First-principles data

Within rev-vdW-DF2, the elementary step AlHCl* → AlH* + Cl* on the Al/Cu-terminated η2-CuAl(001) surface, with cell axes ordered b < c < a (remark: the saddle has no imaginary mode on a rigid slab) is found to have an aluminum-chlorine distance in the activated complex (bond being broken) of 3.05 Å, a q_Bader(ads) at the TS of -1.00 e and a change in forward activation energy on including zero-point energy of -0.01 eV.
the reaction Al(CH3CH(CH2)CH3)Cl* → Al(CH3CH(CH2)CH3)* + Cl* on Al/Cu-terminated θ-CuAl2(101) was studied in rev-vdW-DF2, where its aluminum-chlorine distance in the activated complex (bond being broken) equals 3.25 Å, its TS imaginary mode frequency with a frozen slab (absolute value) equals 56 cm⁻¹, its q_Bader(ads) at the TS equals -0.13 e and its change in forward activation energy on including zero-point energy equals -0.01 eV.
AlCl* + * → Al* + Cl* on Rh(100), with * a surface site was studied in rev-vdW-DF2, where its aluminum-chlorine distance in the activated complex (bond being broken) equals 2.67 Å, its TS imaginary mode frequency with a frozen slab (absolute value) equals 120 cm⁻¹, its q_Bader(ads) at the TS equals 0.92 e and its change in forward activation energy on including zero-point energy equals -0.01 eV.
Within rev-vdW-DF2, Al(CH₃)₂Cl* → Al(CH₃)₂* + Cl* on Al/Sc-terminated Al₃Sc(111) with 4.3 preadsorbed N(CH₃)₂ per nm² (A = 1.16 nm²) (remark: the barrier may be far too high, as the path may not begin at the reactant's lowest pose; the surface itself rearranges; the layer rearranges into a higher form than its reference, and a lower one may exist; a lower path, on which other bonds change too, may exist) is found to have an aluminum-chlorine distance in the activated complex (bond being broken) of 2.84 Å, a TS imaginary mode frequency with a frozen slab (absolute value) of 37 cm⁻¹, a q_Bader(ads) at the TS of -0.18 e and a change in forward activation energy on including zero-point energy of -0.01 eV.
the reaction Al(CH3)2Cl* → Al(CH3)2* + Cl* on Al-terminated γ-TiAl(110) precovered with 7.3 Br per nm² (A = 1.37 nm²) was studied in rev-vdW-DF2 (remark: the layer has a lower arrangement that the search missed; the surface itself rearranges; may include a further rebuilding of the surface), where its aluminum-chlorine distance in the activated complex (bond being broken) equals 3.00 Å, its TS imaginary mode frequency with a frozen slab (absolute value) equals 48 cm⁻¹, its q_Bader(ads) at the TS equals -0.01 e and its change in forward activation energy on including zero-point energy equals 0.00 eV.